Calculations on C$_{18}$H$_{36}$B$_{20}$Cu$_2$ (#2) with r²SCAN+rVV10 shifted to the HSE06 gap yield a refractive index at long wavelengths of 1.82, an electronic permittivity of 3.30, a refractive index at 589 nm of 1.85, a birefringence at long wavelengths of 0.116, a birefringence at 589 nm of 0.136 and a Abbe number of 30. Calculations on C5H14AsNO4 (P21) with r²SCAN+rVV10 shifted to the HSE06 gap yield a refractive index at long wavelengths of 1.58, an electronic permittivity of 2.50, a refractive index at 589 nm of 1.59, a birefringence at long wavelengths of 0.027, a birefringence at 589 nm of 0.028 and a Abbe number of 68.